Calculated properties

| Formula | Space group | System | Method | Remark | Result |
|---|---|---|---|---|---|
| diamond-cubic Ge | - | Rh at a substitutional site, total magnetization (μB): 0 for q = +1, 1 for q = 0 | r2SCAN | such barriers missed their lab check, and real ones can be far lower | Marcus capture barrier (electron capture at charge +1) 1.22 eV; classical capture barrier from the configuration-coordinate curves (hole capture at charge 0) 0.12 eV; Marcus capture barrier (hole capture at charge 0) 0.11 eV |
| Cu | Fm-3m | pair of substitutional W and Cl atoms on the Cu sublattice, 108-site supercell, 3.96 Å apart, on lattice sites 3.57 Å apart, sharing no host neighbours | RPBE on rescaled r²SCAN geometries | the same calculation in r2SCAN missed its lab check on indium's pairs in Cu and Ag | binding energy (positive if they attract) -0.073 eV |
| cyclo[CH(SiCl)CHCHCHCH] adsorbed on Mo/Si-terminated tetragonal MoSi2(110) | - | - | RPBE//rev-vdW-DF2 | the same calculation in rev-vdW-DF2 missed its lab check | formation energy (against HCl(g), SiH4(g), CH4(g) and H2(g)) 5.39 eV |
| yttrium-substituted ZrO₂ in the ferroelectric o-phase (Pca21) with a cation doping level of 6.25%, a compensating vacancy concentration of 1.56% of O sites and sequential dopant filling of adjacent (001) cation layers | - | zero stress, Zr₃₀Y₂O₆₃ supercell, homogeneous switching via Pbcm with O atoms crossing the cation planes | r²SCAN+rVV10 | not checked against measurements | switching barrier 141.4 meV per formula unit; energy of the reversed state relative to the start, with the dopants left in place -0.1 meV per formula unit; spontaneous polarization (half the charge switched along c) 71.1 μC/cm² |